Simulation summary

r²SCAN predicts that Ni6CuZn (space group P-6m2) has an average Bader volume per Ni atom of 11.0 Å3, an average Bader volume per Cu atom of 10.7 Å3 and an average Bader volume per Zn atom of 10.4 Å3.
r²SCAN gives YbSi2O2N2 (space group P1, #1) an average Bader volume per Yb atom of 16.0 Å3, an average Bader volume per Si atom of 3.0 Å3, an average Bader volume per O atom of 15.7 Å3 and an average Bader volume per N atom of 15.7 Å3.
r²SCAN+rVV10 predicts that Bi2Ge3S6 (space group R3m) has an average Bader volume per Bi atom of 21.8 Å3, an average Bader volume per Ge atom of 18.3 Å3 and an average Bader volume per S atom of 25.7 Å3.
r²SCAN predicts that ZrTaB4 (space group P6/mmm, #191) has an average Bader volume per Zr atom of 11.8 Å3, an average Bader volume per Ta atom of 11.4 Å3 and an average Bader volume per B atom of 8.7 Å3.
r²SCAN predicts that Ca3Ni2In7 (space group Cmmm, #65) has an average Bader volume per Ca atom of 15.4 Å3, an average Bader volume per Ni atom of 19.1 Å3 and an average Bader volume per In atom of 29.2 Å3.
r²SCAN gives Ca2Ag2Au15 (space group R-3m, #166) an average Bader volume per Ca atom of 14.8 Å3, an average Bader volume per Ag atom of 18.1 Å3 and an average Bader volume per Au atom of 20.4 Å3.
r²SCAN+rVV10 predicts that GdSbO2Br2 (space group P4mm, #99) has an average Bader volume per Gd atom of 15.2 Å3, an average Bader volume per Sb atom of 17.1 Å3, an average Bader volume per O atom of 11.9 Å3 and an average Bader volume per Br atom of 30.7 Å3.
r²SCAN+rVV10 predicts that Al3Te4 (space group R-3m) has an average Bader volume per Al atom of 9.7 Å3 and an average Bader volume per Te atom of 39.9 Å3.
r²SCAN+rVV10 gives C12H8O10P2W2 (space group P-1) an average Bader volume per W atom of 13.6 Å3, an average Bader volume per H atom of 7.2 Å3, an average Bader volume per C atom of 11.4 Å3, an average Bader volume per P atom of 14.5 Å3 and an average Bader volume per O atom of 19.4 Å3.
r²SCAN predicts that AgZn3Ga12 (space group C2/m, #12) has an average Bader volume per Ag atom of 19.4 Å3, an average Bader volume per Zn atom of 15.9 Å3 and an average Bader volume per Ga atom of 17.8 Å3.
r²SCAN predicts that titanium monoselenide (space group P-6m2, #187) has an average Bader volume per Ti atom of 11.7 Å3 and an average Bader volume per Se atom of 22.5 Å3.
r²SCAN+rVV10 predicts that C11H9Cl2NO6 (space group P-1, #2) has an average Bader volume per C atom of 8.6 Å3, an average Bader volume per H atom of 3.5 Å3, an average Bader volume per O atom of 16.4 Å3, an average Bader volume per N atom of 13.6 Å3 and an average Bader volume per Cl atom of 26.8 Å3.
r²SCAN+U gives TlScPuBr6 (space group P-31c, #163) an average Bader volume per Tl atom of 34.5 Å3, an average Bader volume per Sc atom of 10.9 Å3, an average Bader volume per Pu atom of 24.5 Å3 and an average Bader volume per Br atom of 41.5 Å3.
r²SCAN gives Cu2Au2In (space group C2/m, #12) an average Bader volume per Cu atom of 12.4 Å3, an average Bader volume per Au atom of 19.6 Å3 and an average Bader volume per In atom of 15.5 Å3.
r²SCAN predicts that InGa2Sn2 (space group P4/mbm) has an average Bader volume per In atom of 26.8 Å3, an average Bader volume per Ga atom of 20.3 Å3 and an average Bader volume per Sn atom of 25.9 Å3.
r²SCAN+rVV10 gives Ra6TeS5 (space group C2/m, #12) an average Bader volume per Ra atom of 32.9 Å3, an average Bader volume per Te atom of 52.9 Å3 and an average Bader volume per S atom of 39.8 Å3.
r²SCAN+rVV10 gives PtRhSe4 (space group C2/m) an average Bader volume per Pt atom of 17.8 Å3, an average Bader volume per Rh atom of 15.5 Å3 and an average Bader volume per Se atom of 21.6 Å3.
r²SCAN+rVV10 predicts that Rb2Hg2CdSe4 (space group C2/m, #12) has an average Bader volume per Rb atom of 28.0 Å3, an average Bader volume per Hg atom of 24.4 Å3, an average Bader volume per Cd atom of 19.6 Å3 and an average Bader volume per Se atom of 34.6 Å3.
r²SCAN gives AgIn17Ga11 (space group Cm, #8) an average Bader volume per Ag atom of 21.1 Å3, an average Bader volume per In atom of 25.1 Å3 and an average Bader volume per Ga atom of 20.7 Å3.
r²SCAN predicts that RbY3F10 (space group Fm-3m, #225) has an average Bader volume per Rb atom of 23.1 Å3, an average Bader volume per Y atom of 11.7 Å3 and an average Bader volume per F atom of 13.6 Å3.
r²SCAN gives AlCr3VSe8 (space group R3m) an average Bader volume per Al atom of 6.7 Å3, an average Bader volume per Cr atom of 10.6 Å3, an average Bader volume per V atom of 10.3 Å3 and an average Bader volume per Se atom of 28.9 Å3.
r²SCAN gives Y7Rh20B14 (space group Fmmm, #69) an average Bader volume per Y atom of 14.2 Å3, an average Bader volume per Rh atom of 16.3 Å3 and an average Bader volume per B atom of 8.2 Å3.
r²SCAN gives AcOs2Si2 (space group I4/mmm, #139) an average Bader volume per Ac atom of 23.0 Å3, an average Bader volume per Os atom of 22.2 Å3 and an average Bader volume per Si atom of 13.9 Å3.
r²SCAN predicts that Y3Al4Ge2 (space group C2/m, #12) has an average Bader volume per Y atom of 17.1 Å3, an average Bader volume per Al atom of 15.6 Å3 and an average Bader volume per Ge atom of 32.6 Å3.
r²SCAN gives Y2Au4CdIn (space group P4/mmm, #123) an average Bader volume per Y atom of 14.5 Å3, an average Bader volume per Au atom of 25.1 Å3, an average Bader volume per Cd atom of 18.4 Å3 and an average Bader volume per In atom of 19.4 Å3.
r²SCAN gives Mn14FeCo (space group P4/mmm, #123) an average Bader volume per Mn atom of 13.7 Å3, an average Bader volume per Fe atom of 14.2 Å3 and an average Bader volume per Co atom of 14.5 Å3.
r²SCAN+U gives Ra3CoTa2O9 (space group P-3m1, #164) an average Bader volume per Ra atom of 23.7 Å3, an average Bader volume per Co atom of 9.7 Å3, an average Bader volume per Ta atom of 9.1 Å3 and an average Bader volume per O atom of 12.8 Å3.
r²SCAN+rVV10 gives CoNb4Te4 (space group Pbam, #55) an average Bader volume per Co atom of 13.8 Å3, an average Bader volume per Nb atom of 15.4 Å3 and an average Bader volume per Te atom of 39.6 Å3.
r²SCAN gives Hf4NiIr3 (space group I4/mmm) an average Bader volume per Hf atom of 12.8 Å3, an average Bader volume per Ni atom of 15.3 Å3 and an average Bader volume per Ir atom of 23.8 Å3.
r²SCAN gives MnNi2Pt (space group P4/mmm, #123) an average Bader volume per Mn atom of 9.9 Å3, an average Bader volume per Ni atom of 11.2 Å3 and an average Bader volume per Pt atom of 18.0 Å3.
r²SCAN predicts that CuIn3 (space group Pnma, #62) has an average Bader volume per Cu atom of 16.5 Å3 and an average Bader volume per In atom of 23.4 Å3.
r²SCAN predicts that La2Mg3Cu2 (space group C2/m, #12) has an average Bader volume per La atom of 26.5 Å3, an average Bader volume per Mg atom of 16.8 Å3 and an average Bader volume per Cu atom of 31.5 Å3.